At the r2SCAN meta-GGA level, TiBe3 [R-3m] shows a L* of 77, an a* value of 1, a CIELAB yellow-blue coordinate b* of 1 and a C* value in CIELAB color space of 2.